Task: estimate the r2SCAN+rVV10 result for monoclinic potassium cerium uranium selenide (K3Ce2USe6) [C2/m, #12].
Answer: site moments (Ce) 1.04 μB and site moments (U) 2.69 μB

Task: estimate the r2SCAN+rVV10 result for PtSeS [P21/m].
Answer: electron mass within layers 0.29 m_e, electron density of states mass 0.84 m_e, effective density of conduction states at 300 K 1.9e+19 per cm³, distance to the next conduction band 0.49 eV, hole mass 0.82 m_e and hole mass within layers 1.4 m_e

Task: estimate the r2SCAN+rVV10 result for Pd2CrSe6 [C2/m].
Answer: magnetisation 0.17 T and spin polarisation at Fermi level 29 %

Q: What does r²SCAN give for Sc3Cu9Ga2 [Immm]?
A: The width of hyperbolic range is 0.00 eV and the mean interband ε2 from 800 to 2500 nm is 50.

Task: estimate the r²SCAN result for MAB phase Mo2AlB2.
Answer: reflectance (450 nm) 55 %, reflectance (550 nm) 44 %, reflectance (633 nm) 42 % and reflectance (650 nm) 43 %

Q: What does r2SCAN+rVV10 give for MnSn3Se4 [Cmmm]?
A: The mean Bader charge (Mn) is 1.16 e, the mean Bader charge (Sn) is 0.92 e and the mean Bader charge (Se) is -0.98 e.

Q: What does r2SCAN+rVV10 give for monoclinic cesium lithium cadmium bromide (CsLiCdBr4) [P21/m, #11]?
A: The electron effective mass is 0.47 electron masses.

Task: estimate the r²SCAN result for hexagonal EuLuSi4N7 [P63mc, #186].
Answer: formation energy -1.48 eV per atom

Q: What does r²SCAN give for tetragonal V-Mo-Re compound V5Mo4Re [P4/mmm, #123]?
A: The formation energy is -0.20 eV per atom.

Q: What does r2SCAN+U+rVV10 give for monoclinic sodium manganese chloride (Na3Mn2Cl8) [C2/m, #12]?
A: The site moments (Mn) is 4.15 μB.

Q: What does r²SCAN give for LiGdS2 [I41/amd]?
A: The hole mass (in the ab plane) is 1.0 m_e and the hole mass (along c) is 1.3 m_e.

Q: What does r²SCAN give for monoclinic titanium vanadium sulfide (TiVS3) [P21/m, #11]?
A: The magnetic moment is 0.00 μB per atom.

Task: estimate the r²SCAN result for orthorhombic Nb-Ru compound Nb3Ru5 [Cmmm, #65].
Answer: volume 15.2 Å³ per atom

Q: What does r²SCAN give for Ca8Mn3N8 [C2/m]?
A: The states at the Fermi level per eV per atom of its element (Ca 3d) is 0.071, the states at the Fermi level per eV per atom of its element (Mn 3d) is 0.73 and the states at the Fermi level per eV per atom of its element (N 2p) is 0.23.

Q: What does r2SCAN+rVV10 give for rhombohedral CsTlB2I8 [R-3, #148]?
A: The electrons per atom (filled shells, I 5p) is 5.1 and the band centre from the valence band top (filled shells, I 5p) is -1.57 eV.

Q: What does r²SCAN give for triclinic AgPd(BF4)F2 [P1, #1]?
A: The hole mass (at 4° from a) is 2.8 m_e and the hole mass (at 4° from the normal to the ac plane) is 10 m_e.